Calculated properties

Sc-doped (11-21)[1-100] symmetric tilt grain boundary in hcp Ru, 1.19 solute atoms per nm² by PBEsol (remark: the same calculation in r2SCAN missed its lab check) => min. E_seg, E(most stable segregation site) − E(most stable site in bulk Ru) -0.61 eV